Relaxed structures from a DFT study of La on Hf's site next to interstitial Li in HfO2 (P21/c)

They can include metastable forms, forms that only their symmetry keeps from distorting, and reference structures, such as a clean host or a free molecule. Many lattices were held, and may come from another functional. Learned potentials proposed many of the starting structures, and made any amorphous part.

A supercell with the defect (47 Hf, 1 La, 1 Li and 96 O atoms, charge +1, net moment 1 μB), relaxed in HSE06:
145
Lattice="-4.2489 10.3633 -5.2169 4.2489 10.3633 5.2169 11.0918 -5.1816 -5.2374" pbc="T T T"
Hf 7.723 5.395 -8.925
O 6.16 6.509 -7.956
O 6.648 3.85 -7.719
O 6.591 8.977 -7.669
O 8.492 0.892 -7.047
O 3.356 6.026 -7.015
O 8.47 6.062 -7.043
O 8.568 11.313 -7.044
Hf 5.077 4.956 -6.756
Hf 5.021 10.143 -6.705
Hf 7.307 2.396 -6.304
Hf 2.184 7.549 -6.319
Hf 7.296 7.527 -6.279
O 3.917 3.429 -6.05
O 9.025 -1.726 -6.027
O 9.018 3.493 -6.019
O 3.914 8.604 -6.044
O -1.193 8.66 -6.032
O 8.999 8.665 -6.044
O 10.699 1.381 -5.49
O 10.835 6.468 -5.361
O 10.849 -3.888 -5.349
O 5.755 1.256 -5.344
O 0.645 6.431 -5.349
O 5.74 6.426 -5.338
O 0.62 11.622 -5.342
O 5.736 11.615 -5.329
O 10.851 11.628 -5.31
O 6.216 3.922 -5.122
O 1.12 9.114 -5.142
O 6.209 9.107 -5.111
O 8.058 1.743 -4.409
O 2.927 6.915 -4.408
O 8.049 6.908 -4.423
O -2.179 12.089 -4.429
O 2.938 12.102 -4.427
O 8.038 12.093 -4.425
Hf 9.73 -2.391 -4.151
Hf 4.646 2.776 -4.172
Hf -0.473 8.011 -4.183
Hf 9.762 8.007 -4.158
Hf 9.766 2.857 -4.136
Hf 4.652 7.989 -4.143
Hf -0.439 13.153 -4.136
Hf 4.669 13.156 -4.142
Hf 9.769 13.175 -4.142
Hf 6.881 0.221 -3.712
Hf 1.783 5.386 -3.732
Hf 6.879 5.398 -3.715
Hf 11.951 5.451 -3.697
Hf 1.772 10.593 -3.726
Hf 6.872 10.571 -3.699
Hf 11.974 10.598 -3.708
Hf 6.872 15.755 -3.693
O 3.505 9.537 -3.485
O 8.617 -0.838 -3.425
Hf 11.902 0.066 -3.416
O 3.504 4.299 -3.446
O 8.603 4.341 -3.432
O -1.67 9.485 -3.409
O 8.6 9.507 -3.431
O 3.512 14.662 -3.423
O 8.6 14.691 -3.434
O 0.22 6.527 -2.784
O 5.312 6.505 -2.751
O 5.314 1.333 -2.739
O 10.411 1.337 -2.694
O 10.385 6.55 -2.727
O 0.184 11.69 -2.737
O 5.309 11.69 -2.724
O 10.427 11.708 -2.723
O 5.324 16.879 -2.735
O 0.625 9.079 -2.584
O 5.796 -1.338 -2.522
O 5.825 3.829 -2.529
O 0.692 3.858 -2.467
O 10.894 3.86 -2.516
O 5.786 9.011 -2.533
O 10.909 9.047 -2.517
O 0.685 14.162 -2.506
O 5.806 14.197 -2.51
O 7.585 0.839 -1.792
O 2.533 0.891 -1.831
O 2.523 6.03 -1.82
O 7.607 6.04 -1.82
O 12.683 6.094 -1.774
O 2.498 11.233 -1.831
O 7.611 11.216 -1.816
O 2.594 16.444 -1.818
Hf 4.241 -0.212 -1.558
Hf -0.946 4.92 -1.574
Hf 4.332 4.946 -1.597
Hf 4.228 10.136 -1.553
Hf 9.322 4.982 -1.533
Hf -0.911 10.18 -1.538
Hf 9.334 10.153 -1.541
Hf -0.818 15.314 -1.483
Hf 4.246 15.325 -1.53
Hf 1.268 7.641 -1.278
Hf 1.335 2.307 -1.109
Hf 6.451 2.377 -1.087
Hf 11.54 2.413 -1.062
Hf 6.452 7.569 -1.085
Hf 11.515 7.575 -1.09
Hf 1.348 12.722 -1.093
Hf 6.437 12.718 -1.091
Hf 1.349 17.918 -1.078
O 2.963 8.64 -0.997
O 8.179 3.447 -0.826
O 3.012 3.532 -0.794
O 13.271 3.467 -0.823
O 8.192 8.621 -0.828
O 3.056 13.824 -0.812
Li 1.874 4.938 -0.505
O 4.987 6.311 -0.168
O 9.988 6.434 -0.117
O 4.846 11.624 -0.116
O 5.393 9.141 0.028
O 5.366 3.867 0.095
O 10.475 3.924 0.099
O 0.264 4.02 0.132
O 0.255 9.132 0.079
O 10.474 9.122 0.101
O 0.244 14.305 0.111
O 5.365 14.279 0.112
O 0.221 19.483 0.141
O 1.577 6.637 0.55
O 7.193 6.915 0.804
O 12.272 6.936 0.822
O 2.045 12.129 0.807
O 7.175 12.06 0.783
O 2.081 17.261 0.792
La 3.624 7.848 1.133
Hf 8.906 7.989 1.076
Hf 3.791 13.155 1.063
Hf 6.072 5.369 1.525
Hf 5.985 10.538 1.504
O 2.633 4.346 1.804
O 7.728 9.492 1.79
O 2.612 14.674 1.8
O 2.555 9.665 1.856
O 4.448 11.709 2.498
O 4.568 6.367 2.633
O 4.951 9.078 2.807
Hf 3.326 10.179 3.704
